Calculated properties

r2SCAN run on tetragonal Zr2Ru5SiB2 (P4/mbm) finished: mean Bader basin volume (Zr) = 12.0 Å³, mean Bader basin volume (Ru) = 15.8 Å³, mean Bader basin volume (Si) = 11.9 Å³, mean Bader basin volume (B) = 7.7 Å³
r2SCAN+rVV10 run on monoclinic NaTl2SbCl6 (P21/c) finished: mean Bader basin volume (Na) = 8.9 Å³, mean Bader basin volume (Tl) = 31.2 Å³, mean Bader basin volume (Sb) = 18.1 Å³, mean Bader basin volume (Cl) = 31.9 Å³
r2SCAN run on CaMg2Cu (Cmcm) finished: mean Bader basin volume (Ca) = 16.3 Å³, mean Bader basin volume (Mg) = 15.7 Å³, mean Bader basin volume (Cu) = 43.8 Å³
r2SCAN+rVV10 run on C17H17BrN2 (P-1) finished: mean Bader basin volume (C) = 9.8 Å³, mean Bader basin volume (H) = 6.5 Å³, mean Bader basin volume (N) = 11.0 Å³, mean Bader basin volume (Br) = 36.6 Å³